## NbWSiC3 [P3m1], +0.8% biaxial strain in the (10-10) plane
PET-OMat-S (machine-learned potential) results
lowest zone-centre optic mode frequency (negative when imaginary): 62.81 cm^-1

## Al5N4P [I-4m2]
PET-OMat-S (machine-learned potential) results
G<sub>VRH</sub>: 83.42 GPa
polycrystalline Young's modulus (Hill): 212.6 GPa
single-crystal elastic constant C11: 250.5 GPa
single-crystal elastic constant C12: 93.82 GPa
single-crystal elastic constant C13: 124.9 GPa
single-crystal elastic constant C33: 225.2 GPa

## InAsO<sub>4</sub> [I4<sub>1</sub>/amd]
DFT (LDA) results
remark: doubtful: it includes the strain energy of another functional's geometry
formation energy from the elements: -1.68 eV per atom
experimental value: InAsO4 (phase not stated): formation enthalpy -233.8 kcal/mol, or -1.69 eV/atom (298 K)

## YInF<sub>6</sub> [Fm-3m]
DFT-PBEsol results
lowest zone-centre optic mode frequency (negative when imaginary): 13.92 cm^-1
average high-frequency dielectric constant: 2.054
directionally averaged long-wavelength refractive index: 1.433
linear birefringence (e-ray index minus o-ray index): 0.000

## BaPb2SrO4 [Cmmm]
DFT-HSE06 results
density: 7.976 g/cm3
mean distance to the closest neighbouring atom: 2.598 Å
a: 7.486 Å
lattice parameter b: 10.49 Å
c lattice constant: 3.731 Å
average distance from Ba to its 6 nearest neighbors: 2.694 Å

## Rb2TlI3 [Immm], -1.5% biaxial strain in the (001) plane
DFT (LDA) results
calculated band gap: 3.05 eV

## Ga<sub>4</sub>P<sub>2</sub>AsSb [Pmm2]
DFT-r2SCAN results
formation energy from the elements: -0.39 eV per atom

## half-Heusler TiPdSn
r2SCANh results
calculated band gap: 0.92 eV

## CaO<sub>2</sub> [Immm]
optB88-vdW results
mean atomic volume: 13.0 Å³ per atom

## Co4Al4SiGe [C2/m]
PET-OMat-S (machine-learned potential) results
incompressibility: 150 GPa

## CdAlSbSe [R3m], (0001) plane strained biaxially by -3%
DFT-HSE06 results
calculated band gap: 1.11 eV

## SrPb<sub>2</sub>SnTe<sub>4</sub> [P4/mmm]
DFT-r2SCAN results
remark: without LO-TO splitting
highest phonon wavenumber at q = 0 (without LO–TO splitting): 141 cm^-1